Formula; Symmetry; Case; Theory; Result
rhombohedral Al1 O6 Y3; No. 148; 9 GPa; r2SCAN; "density 5.217 g/cm³; mean distance to the nearest neighbour 1.999 Å; shortest distance from Al to another atom 1.907 Å"
orthorhombic Ga2 Mg1 Pt4 Sc1; No. 38; -; MACE-MPA-0 (machine-learned potential); energy of formation -0.86 eV/atom